Calculated properties

formula & space group & theory & result \\
\hline
tetragonal Sr2LaPt4Ga3 & P-4m2 & DFT (r2SCAN) & La 5d electron count per atom (filled states) 2.3; barycentre of the filled part of the La 5d band referenced to the Fermi energy -2.90 eV; La 4f electron count per atom (filled states) 0.2; barycentre of the filled part of the La 4f band referenced to the Fermi energy -2.58 eV; Pt 5d electron count per atom (filled states) 9.1; barycentre of the filled part of the Pt 5d band referenced to the Fermi energy -3.37 eV \\
triclinic K2AgCoF6 & P-1 & r2SCAN+U & F 2p electron count per atom (filled states) 5.7; occupied F 2p band centre relative to the VBM -3.88 eV \\
rhombohedral SnPo & R3m & r2SCAN+rVV10 & Sn 5s electron count per atom (filled states) 1.9; occupied Sn 5s band centre relative to the VBM -6.59 eV; Sn 5p electron count per atom (filled states) 2.1; occupied Sn 5p band centre relative to the VBM -3.17 eV; Po 6p electron count per atom (filled states) 4.2; occupied Po 6p band centre relative to the VBM -2.86 eV \\
monoclinic SrIrSb & C2/m & r2SCAN+rVV10 & Ir 5d electron count per atom (filled states) 8.4; barycentre of the filled part of the Ir 5d band referenced to the Fermi energy -2.43 eV; Sb 5s electron count per atom (filled states) 1.7; barycentre of the filled part of the Sb 5s band referenced to the Fermi energy -9.84 eV; Sb 5p electron count per atom (filled states) 3.8; barycentre of the filled part of the Sb 5p band referenced to the Fermi energy -3.33 eV \\
tetragonal Rh5In4Sn & P4/mmm & DFT (r2SCAN) & Sn 5s electron count per atom (filled states) 1.2; barycentre of the filled part of the Sn 5s band referenced to the Fermi energy -8.91 eV; Sn 5p electron count per atom (filled states) 2.5; barycentre of the filled part of the Sn 5p band referenced to the Fermi energy -4.80 eV \\
Rb2KNaBr4 & P2/m & r2SCAN+rVV10 & Rb 4p electron count per atom (filled states) 6.0; occupied Rb 4p band centre relative to the VBM -8.83 eV; K 3p electron count per atom (filled states) 6.0; occupied K 3p band centre relative to the VBM -11.29 eV; Br 4p electron count per atom (filled states) 5.8; occupied Br 4p band centre relative to the VBM -0.52 eV \\
orthorhombic Sr4CuAgN2 & Amm2 & DFT (r2SCAN) & Cu 3d electron count per atom (filled states) 9.9; barycentre of the filled part of the Cu 3d band referenced to the Fermi energy -2.33 eV; Ag 4d electron count per atom (filled states) 9.9; barycentre of the filled part of the Ag 4d band referenced to the Fermi energy -4.80 eV; N 2p electron count per atom (filled states) 4.8; barycentre of the filled part of the N 2p band referenced to the Fermi energy -1.22 eV \\
monoclinic La3Rh2Ga3 & C2/m & DFT (r2SCAN) & Ga 4s electron count per atom (filled states) 1.2; barycentre of the filled part of the Ga 4s band referenced to the Fermi energy -6.25 eV; Ga 4p electron count per atom (filled states) 2.0; barycentre of the filled part of the Ga 4p band referenced to the Fermi energy -1.94 eV \\
Ba2GaAl2 & C2/m & DFT (r2SCAN) & Ba 5p electron count per atom (filled states) 6.0; barycentre of the filled part of the Ba 5p band referenced to the Fermi energy -13.88 eV; Ga 4s electron count per atom (filled states) 1.2; barycentre of the filled part of the Ga 4s band referenced to the Fermi energy -6.24 eV; Ga 4p electron count per atom (filled states) 2.8; barycentre of the filled part of the Ga 4p band referenced to the Fermi energy -1.81 eV \\
YCuSnSe3 & P21/m & r2SCAN+rVV10 & Se 4p electron count per atom (filled states) 4.7; occupied Se 4p band centre relative to the VBM -2.98 eV \\
orthorhombic Sc2Ga3 & Cmcm & DFT (r2SCAN) & Sc 3d electron count per atom (filled states) 1.9; barycentre of the filled part of the Sc 3d band referenced to the Fermi energy -1.71 eV; Ga 4s electron count per atom (filled states) 1.0; barycentre of the filled part of the Ga 4s band referenced to the Fermi energy -7.22 eV; Ga 4p electron count per atom (filled states) 2.4; barycentre of the filled part of the Ga 4p band referenced to the Fermi energy -3.28 eV \\
K2AuAs & Cmcm & r2SCAN+rVV10 & K 3p electron count per atom (filled states) 6.0; occupied K 3p band centre relative to the VBM -14.71 eV; Au 5d electron count per atom (filled states) 9.7; occupied Au 5d band centre relative to the VBM -3.82 eV; As 4s electron count per atom (filled states) 1.7; occupied As 4s band centre relative to the VBM -9.98 eV \\